Computed values

At the GGA-PBEsol level, the (0001) surface of Ti3AgS3 (space group P63/mmc) (11.2 Å film) (remark: doubtful: it includes the strain energy of another functional's geometry) shows a specific surface energy of 0.90 J m-2.